Calculated properties

Calculations on Hf2ZrTaSe2Te6 (P1) with r²SCAN+D3(BJ) yield an electronic density of states near the Fermi level (within about 0.4 eV) of 0.377 states/eV per atom, a highest Gamma-point phonon wavenumber of the calculated cell of 219.8 cm-1 and a formation energy referenced to the Cm phases of HfZrSeTe3 and HfTaSeTe3 of 3.904 meV per atom.
With r²SCAN+rVV10, we obtain for GeTe (R-3m) an electronic density of states near the Fermi level (within about 0.4 eV) of 0.110 states/eV per atom and a relative energy vs. the R3m polymorph of -20.96 meV per atom.